According to r²SCAN, NdZnAsO [P4/nmm] has a m_e* in the ab plane of 0.19 mₑ and an electron effective mass along [001] of 1.1 mₑ.
At the r²SCAN+U level, ZnGaCrO4 [#74] shows a principal EFG component V_zz at the Zn site of -0.31 ×10²¹ V/m², an EFG asymmetry parameter η at the Zn site of 0.71, a magnitude of the Zn quadrupole coupling constant of 0.924 MHz, a highest ν_NQR(Zn) of 0.256 MHz, a principal EFG component V_zz at the Ga site of -1.86 ×10²¹ V/m² and an EFG asymmetry parameter η at the Ga site of 0.16.